Calculated properties

Ba4MnAs4 [P4_2/nmc, tetragonal] | r²SCAN+SOC | m_orb(Mn) for M ∥ c: 0.023 μ_B | m_orb(As) for M ∥ c: 0.018 μ_B | Mn orbital magnetic moment (spin quantization axis along a): 0.015 μ_B | As orbital magnetic moment (spin quantization axis along a): 0.010 μ_B
LaMnSb2 [P4/nmm, tetragonal] | r²SCAN+SOC | m_orb(La) for M ∥ c: 0.011 μ_B | m_orb(Mn) for M ∥ c: 0.020 μ_B | La orbital magnetic moment (spin quantization axis along a): -0.003 μ_B | Mn orbital magnetic moment (spin quantization axis along a): 0.027 μ_B
CoNiAl2 [P4/mmm, tetragonal] | r²SCAN+SOC | m_orb(Co) for M ∥ c: 0.020 μ_B | Co orbital magnetic moment (spin quantization axis along a): 0.026 μ_B
NaCl-type MnTe | r²SCAN+SOC | μ_orb of Mn (spins ∥ [1 1 −1]): 0.026 μ_B | μ_orb of Mn (spins ∥ [1 −1 0]): 0.028 μ_B
NbMnNi4 [C2/m, monoclinic] | r²SCAN+SOC | local orbital moment on Mn with [0.08 0 1] as the spin quantisation axis: 0.015 μ_B | μ_orb of Mn (spins ∥ b): 0.018 μ_B
Fe2Rh3Pd3 [Pmmm] | r²SCAN+SOC | m_orb(Fe) for M ∥ c: 0.056 μ_B | Fe orbital magnetic moment (spin quantization axis along a): 0.060 μ_B
Ti5CrSb2 [I4/mcm] | r²SCAN+SOC | Cr orbital magnetic moment (spin quantization axis along a): -0.016 μ_B
Cr6C2N [P-31m] | r²SCAN+SOC | local orbital moment on Cr with [−0.15 0 1] as the spin quantisation axis: -0.006 μ_B
CaInMoF6 [P-31c, trigonal] | r²SCAN+SOC | m_orb(Mo) for M ∥ c: -0.074 μ_B | μ_orb of Mo (spins ∥ [1 −1 0]): -0.067 μ_B
Ni5Pd4 [I4/mmm, tetragonal] | r²SCAN+SOC | m_orb(Pd) for M ∥ c: 0.026 μ_B | Pd orbital magnetic moment (spin quantization axis along a): 0.028 μ_B
MnRuRhAl [F-43m, cubic] | r²SCAN+SOC | μ_orb of Mn (spins ∥ [1 −1 1]): 0.026 μ_B | μ_orb of Ru (spins ∥ [1 −1 1]): -0.025 μ_B | μ_orb of Rh (spins ∥ [1 −1 1]): 0.001 μ_B | μ_orb of Mn (spins ∥ [110]): 0.027 μ_B
Zn3Fe2(SeO3)6 [P2_1/c, monoclinic] | r²SCAN+SOC | local orbital moment on Fe with [−0.32 0 1] as the spin quantisation axis: 0.016 μ_B | local orbital moment on Fe with [1 0 0.97] as the spin quantisation axis: 0.016 μ_B